First-principles data

Within r2SCAN, an ultrathin sheet of MoS2 (molybdenum(IV) sulfide) is found to have a workfunction of 5.22 eV. An ultrathin sheet of HfBiCl was studied in PBE, where its workfunction equals 3.87 eV. Within PBE, an ultrathin sheet of Hf2ZrSnSe8 is found to have a workfunction of 5.65 eV. An ultrathin sheet of ZrSnS2Se2 was studied in PBEsol, where its workfunction equals 5.89 eV. Within PBE, an ultrathin sheet of TiSe2 (titanium diselenide) is found to have a workfunction of 5.35 eV. A sheet of C was studied in r2SCAN (remark: doubtful), where its workfunction equals 4.27 eV. A sheet of GeSc2S2Te2 (+1% biaxial strain in its plane) was studied in HSE06 (remark: doubtful), where its workfunction equals 5.10 eV. Within PBE, a sheet of PdTa2S4Se2 (+0.5% biaxial strain in its plane) is found to have a workfunction of 5.50 eV. A sheet of Ti2Sn2MoSe10 was studied in revPBE, where its workfunction equals 5.35 eV. Within RPBE, an ultrathin sheet of HfSnSe2Te2 (biaxial in-plane strain ε = -3%) (remark: doubtful) is found to have a workfunction of 5.02 eV. An ultrathin sheet of ZrMoSe2Te2 (with the lattice vectors of ZrVSe2Te2) was studied in HSEsol (remark: doubtful: this k-mesh is coarse for a metal), where its workfunction equals 4.83 eV. Within HSE06, an ultrathin sheet of GeZrBi2Br2 (remark: doubtful: this k-mesh is coarse for a metal) is found to have a workfunction of 4.59 eV.